Calculated properties

thermal ALD of CoSi2 on Co/Si-terminated CoSi2(110) using Co2(CO)8 and then SiH2Cl2, doses: 10 Pa for 2 s then 100 Pa for 10 s, with 5 s purges by a mean-field microkinetic model on r2SCAN+rVV10//rev-vdW-DF2 (worse than guessing on published processes) (remark: this model missed its lab check; growth from the precursor alone may be false; the model has no sink for the precursor's carbon, so any that stays limits growth; some by-products' volatility is assumed; saturation is unsure, as dense layers rebuild the surface; a dose's limit may be the assumed depth at some temperatures; near this end, the outcome rests on a by-product's vapour pressure, which is very unsure; near this end, growth that counts as self-limited may still rise with the dose) -> ALD window lower temperature limit, 50–400 °C scan 275 °C
plasma-free ALD of Rh onto Rh(111) from (η5-MeC5H4)Rh(η4-1,3-C6H8) and O3, dosed in that order, doses: 10 Pa for 2 s then 100 Pa for 10 s, with 5 s purges, chd: 1,3-cyclohexadiene by a mean-field microkinetic model on optB88-vdW//rev-vdW-DF2 (worse than guessing on published processes) (remark: this model missed its lab check; the model has no sink for the precursor's carbon, so any that stays limits growth; near this end, the cycles swing, perhaps falsely, and their mean is taken) -> ALD window lower temperature limit, 50–400 °C scan 200 °C
thermal ALD of Ru on Ru(10-11) from Ru(CH2CHCHCH2)(PhEt), then O3, doses: 10 Pa for 2 s then 100 Pa for 10 s, with 5 s purges, PhEt: ethylbenzene by a mean-field microkinetic model on rev-vdW-DF2 (worse than guessing on published processes) (remark: this model missed its lab check; the precursor already loosens a ligand as it lands; the model has no sink for the precursor's carbon, so any that stays limits growth; saturation is unsure, as dense layers rebuild the surface; rests on which adsorbates are assumed to crowd each other; the precursor may go on decomposing, so the real window may end far lower; the film may be impure; by-products leave only because the model's crowding weakens their binding) -> ALD window lower temperature limit, 50–400 °C scan 200 °C
thermal Ir ALD on Ir(100) using (MeCp)Ir(COD) followed by N2H4, doses: 10 Pa for 2 s then 100 Pa for 10 s, with 5 s purges, cod: 1,5-cyclooctadiene by a mean-field microkinetic model on r2SCAN+rVV10//rev-vdW-DF2 (worse than guessing on published processes) (remark: this model missed its lab check; the model has no sink for the precursor's carbon, so any that stays limits growth) -> ALD window lower temperature limit, 50–400 °C scan 375 °C
Co(CO)3(NO)/CH3OH thermal ALD process for Co on Co(0001), doses: 10 Pa for 2 s then 100 Pa for 10 s, with 5 s purges by a mean-field microkinetic model on r2SCAN+rVV10//rev-vdW-DF2 (worse than guessing on published processes) (remark: this model missed its lab check; the model has no sink for the precursor's carbon, so any that stays limits growth) -> ALD window lower temperature limit, 50–400 °C scan 200 °C
thermal (non-plasma) ALD of NiSi on Ni/Si-terminated NiSi(010), b < a < c, using NiCl2(tmeda) and then SiH4, doses: 10 Pa for 2 s then 100 Pa for 10 s, with 5 s purges, tmeda: tetramethylethylenediamine by a mean-field microkinetic model on r2SCAN+rVV10//rev-vdW-DF2 (worse than guessing on published processes) (remark: this model missed its lab check; growth from the precursor alone may be false; the model has no sink for the precursor's carbon, so any that stays limits growth; some by-products' volatility is assumed; the precursor may be bound too weakly, as this method favours another spin; saturation is unsure, as dense layers rebuild the surface; a dose's limit may be the assumed depth at some temperatures; near this end, the deposit may be partly another silicide or the metal) -> ALD window lower temperature limit, 50–400 °C scan 50 °C
thermally driven ALD of molybdenum on Mo(111) with [Mo(η5-C5H5)(CO)2(NO)] in the first half-cycle and H2O in the second, doses: 10 Pa for 2 s then 100 Pa for 10 s, with 5 s purges by a mean-field microkinetic model on optB88-vdW//rev-vdW-DF2 (worse than guessing on published processes) (remark: this model missed its lab check; the precursor already loosens a ligand as it lands; the model has no sink for the precursor's carbon, so any that stays limits growth; saturation is unsure, as dense layers rebuild the surface) -> ALD window lower temperature limit, 50–400 °C scan 350 °C